Within r²SCAN+rVV10, an O atom (bonded to Mo, and to Hf of the surface) of intact adsorbed MoO2Cl2 on surface-fluorinated monoclinic HfO2(001) bearing 7.6 bridging fluorine atoms per square nanometer (0.95 nm⁻² coverage) (remark: one of several forms of this termination; the surface is metastable, as it has a lower form; partly dissociated, with a bond stretched by over 18%) is found to have an O–Mo bond length of 1.76 Å, an O–Hf bond length to the surface of 2.21 Å and a height relative to the topmost heavy atom of the surface before adsorption of 0.9 Å.
Within r²SCAN+rVV10, an O atom (in MoO2; bonded to Mo; accepting an H bond from O; one of 2 alike) of the adsorbed product of the step O-H* + O-MoO2Cl* → (O)2MoO2* + HCl (earlier: MoO2Cl2 binds at O-H and loses Cl as HCl) on amorphous InGaZnO4 with a surface OH density of 6.9 nm⁻² (0.86 nm⁻² coverage) (remark: one small patch, and a learned potential made the glass; the surface is metastable, as it has a lower form; the product may have lower forms) is found to have an O–Mo bond length of 1.73 Å, a H···acceptor distance of the hydrogen bond accepted from O of 1.92 Å and a height relative to the topmost heavy atom of the surface before adsorption of -0.9 Å.